Computed values

We ran r²SCAN+rVV10 on CuTiS2 [R3m, #160] and found that its density ρ is 4.51 g cm⁻³, its ΔE vs. competing phases is 74 meV per atom, its cohesive energy is 4.93 eV atom⁻¹ and its electronic DOS g(E_F) is 0.51 per eV per atom.

When LiTaSe2 [P63/mmc, #194] (temperature: 300) is calculated with Boltzmann equation in PET-MAD (on a structure that the potential relaxed and DFT didn't), the phonon MFP at 50% of cumulative κ_L at 300 K from the Boltzmann transport equation with an MLIP is 28.8 nm.